First-principles data

Crystal  System  Theory  Remark  ZPE correction to the forward barrier (H) [eV]  ΔZPE of the forward barrier for D [eV]  Zero-point energy correction to the reverse barrier for hydrogen [eV]  Zero-point correction to the reverse barrier with deuterium [eV]  ΔE_ZPE (reaction, H) [eV]  Zero-point energy contribution to ΔE of reaction, with deuterium [eV]
a Ge dangling bond (backed by two Si and one Ge) near the interface of SiO2 on relaxed Si0.75Ge0.25(001)  1.4 Å into the Si0.75Ge0.25 from interface 1, total charge +1, reaction: Ge-H + H in a bond of the channel → bare Ge + H2  DFT (r2SCAN)  one path at one site in one model; the reactants have a lower arrangement; only H's modes are counted; the same calculation in HSE06 missed its lab check  -0.097  -0.069  -0.054  -0.038  -0.044  -0.031